DFT results

When Y at the Hf position neighboring an O vacancy in hafnium zirconate (Pc) (polar orthorhombic phase, Hf and Zr in alternate (001) planes, charge -1, on the O site with 2 Hf at 2.12 to 2.24 Å and 2 Zr at 2.15 to 2.26 Å) is calculated with r2SCAN meta-GGA (remark: the vacancy's electrons may be shared out unevenly), the QTAIM charge of a single O atom 2.2 Å away from the defect centre is -1.37 e, the QTAIM charge of a single O atom 2.3 Å away from the defect centre is -1.35 e, the QTAIM charge of a single O atom 2.4 Å away from the defect centre is -1.33 e, the QTAIM charge of a single Zr atom 2.7 Å away from the defect centre is 1.99 e, the mean Bader charge per atom for 2 O atoms lying 2.7 Å from the defect center is -1.34 e and the QTAIM charge of a single Hf atom 2.8 Å away from the defect centre is 2.42 e. When an O atom (in Cl2OW; bonded to W, and to Rh of the surface) of reacted WOCl4 (split into Cl2OW (on Rh) and 2 × Cl (on Rh)) on bare Rh(111) (coverage 1.01 per nm²) is calculated with r2SCAN on r2SCAN+rVV10 geometries (remark: other products may be lower), the Bader atomic charge q(O) in the electronic ground state is -0.87 e, the Bader charge of O with the core hole (hole charge included) is -0.62 e and the adsorbate's uptake of Bader electrons in response to core ionisation (overstates the charge transfer) is 0.89. When an O atom (bonded to 2 O) of intact adsorbed O3 on HfO₂(1̄11) (monoclinic, fluorinated, F coverage 18.3 nm⁻²) (coverage 0.76 per nm²) is calculated with r2SCAN on r2SCAN+rVV10 geometries (remark: the surface is metastable, as it has a lower form), the Bader atomic charge q(O) in the electronic ground state is 0.23 e. When Mg at the Si position neighboring O at an interstitial site in 4H-carborundum (4H polytype, charge -2, on the Si site with 4 C at 1.88 to 1.89 Å and the C site with 4 Si at 1.88 to 1.90 Å, atom: O with 1 C at 1.42 Å, 1 Si at 1.60 Å and 1 Mg at 1.89 Å, part of the defect) is calculated with r2SCAN meta-GGA, the ground-state q_Bader(O) is -1.46 e. We ran r2SCAN on r2SCAN+rVV10 geometries on an O atom (bonded to N) of intact adsorbed N2O on bare anatase TiO2(101) (coverage 0.86 per nm²) (remark: less sure, as electrons probably drifted into a level that the hole pulls down) and found that its Bader charge of O with the core hole (hole charge included) is -0.21 e and its adsorbate's uptake of Bader electrons in response to core ionisation (overstates the charge transfer) is 0.20. We ran r2SCAN on r2SCAN+rVV10 geometries on a surface O atom (bonded to 2 Ta, and to Hf of the adsorbate; 1.7 Å below the adsorbate-free surface's top heavy atom) beside the adsorbed product of the step O-Hf(NEtMe)3* + H2O → O-Hf(NEtMe)2(OH)* + HNEtMe (earlier: Hf(NEtMe)4 binds at O-H and loses NEtMe as HNEtMe) on non-crystalline Ta₂O₅ carrying 4.7 OH per nm² of surface (coverage 0.79 per nm²) (remark: one small patch, and a learned potential made the glass; the surface is metastable, as it has a lower form; the product may have lower forms) and found that its Bader atomic charge q(O) in the electronic ground state is -1.28 e and its Bader charge of O with the core hole (hole charge included) is -0.79 e. We ran r2SCAN on r2SCAN+rVV10 geometries on a surface O atom (bonded to 4 La; 1.1 Å below the adsorbate-free surface's top heavy atom) beside reacted H2S (split into SH (on La) and H (on O)) on bare hexagonal La₂O₃(0001) surface (coverage 0.83 per nm²) (remark: other products may be lower; a little less sure, as it converged slowly) and found that its Bader charge of O with the core hole (hole charge included) is -0.84 e. We ran r2SCAN on r2SCAN+rVV10 geometries on a surface O atom (bonded to Si, and to Sb of the adsorbate; 0.4 Å below the adsorbate-free surface's top heavy atom) beside the adsorbed product of the step O-SbCl2* + H2O → O-SbCl(OH)* + HCl (earlier: SbCl3 binds at O-H and loses Cl as HCl) on (101)-oriented α-cristobalite SiO₂ with a single-silanol surface concentration of 4.9 × 10¹⁴ cm⁻² (coverage 0.61 per nm²) (remark: the product may have lower forms) and found that its Bader atomic charge q(O) in the electronic ground state is -1.46 e. We ran r2SCAN on r2SCAN+rVV10 geometries on an O atom (in C9H21O3Ti; bonded to C and Ti) of the adsorbed product of the step O-H* + Ti(OiPr)4 → O-Ti(OiPr)3* + iPrOH on bixbyite-phase In₂O₃(111) after hydroxylation, with 3.4 OH/nm² in bridging positions (coverage 0.56 per nm²) (remark: the product may have lower forms) and found that its Bader atomic charge q(O) in the electronic ground state is -1.16 e, its Bader charge of O with the core hole (hole charge included) is -0.70 e and its adsorbate's uptake of Bader electrons in response to core ionisation (overstates the charge transfer) is 0.21. When a surface O atom (bonded to 2 Sn, and to In of the adsorbate; 0.7 Å below the adsorbate-free surface's top heavy atom; one of 2 alike) beside the adsorbed product of the step O-H* + O-InMe2* → (O)2InMe* + CH4 (earlier: InMe3 binds at O-H and loses Me as CH4) on hydroxylated rutile SnO₂(110), 4.7 OH_t and 4.7 OH_b per nm² (coverage 0.78 per nm²) is calculated with r2SCAN on r2SCAN+rVV10 geometries (remark: the product may have lower forms), the Bader atomic charge q(O) in the electronic ground state is -1.27 e and the Bader charge of O with the core hole (hole charge included) is -0.79 e. When an O atom (in C2H3O2; bonded to C, and to Ga of the surface; one of 2 alike) of the adsorbed product of the step OH* + AcOH → OAc* + H2O on hydroxylated β-Ga₂O₃(010) surface with 5.8 terminal and 5.8 bridging OH groups per nm² (coverage 0.73 per nm²) is calculated with r2SCAN on r2SCAN+rVV10 geometries (remark: the product may have lower forms), the Bader atomic charge q(O) in the electronic ground state is -1.22 e, the Bader charge of O with the core hole (hole charge included) is -0.71 e, the adsorbate's uptake of Bader electrons in response to core ionisation (overstates the charge transfer) is 0.18 and the max–min spread in initial-state O 1s chemical shifts among like atoms is 0.10 eV. We ran r2SCAN meta-GGA on Hf at the Zr position neighboring an O vacancy in monoclinic zirconium(IV) oxide (charge +2, on the O site with 3 Zr at 2.05 to 2.16 Å, atom: O with 3 Zr at 2.10 to 2.42 Å and 1 Hf at 2.13 Å, 2.1 Å from the defect) and found that its ground-state q_Bader(O) is -1.38 e and its defect-induced change in the Bader charge on oxygen is -0.02 e.